Computed values

crystal	symmetry	system	functional	remark	result
LaSO	No. 64	substitutional nitrogen on the sulfur site (N_{S}), 25% N	AM05	doubtful: the moment doesn't fit the electron count, so bands are partly filled on this k-mesh	total spin moment per cell 0.900 μB; largest single-site spin moment (m_max) 0.408 μB
tetragonal Nb4N3 (100)	-	6.5 Å film	DFT-PBEsol	-	mean NN distance 2.096 Å; height difference between the highest and lowest nuclei in the film 4.625 Å; minimum interatomic distance 2.036 Å
Si2GeC	Ama2	-	DFT-PBE	-	mean C–neighbor distance (4 nearest neighbors) 1.982 Å
MgHg2	-	thin (001)-oriented layer, about 14 Å thick (on the ordered crystal's own axes), with Cd for the outermost Hg	DFT-r2SCAN	-	near-Fermi-level density of states (DOS, window half-width ≈ 0.2 eV) 0.366 states/eV per atom
6H-cadmium(II) iodide	No. 164	nanosheet, 4 layers	vdW-DF	-	ionization energy 6.56 eV
SnGe2O6	No. 5	-	DFT (LDA)	doubtful: it includes the strain energy of another functional's geometry	formation enthalpy -1.79 eV per atom
BaCa5	C2/m	-	DFT-PBE	-	near-Fermi-level density of states (DOS, window half-width ≈ 0.2 eV) 1.290 states/eV per atom; Hill shear modulus 7.30 GPa; Young's modulus (Voigt–Reuss–Hill average) 18.85 GPa; isotropic Poisson ratio (VRH) 0.290; aggregate compressional wave velocity VP 3.462 km/s; vt (polycrystal) 1.881 km/s
YSeH (11-20)	No. 187	7.6 Å film	HSE06@PBE	-	theoretical energy gap 2.54 eV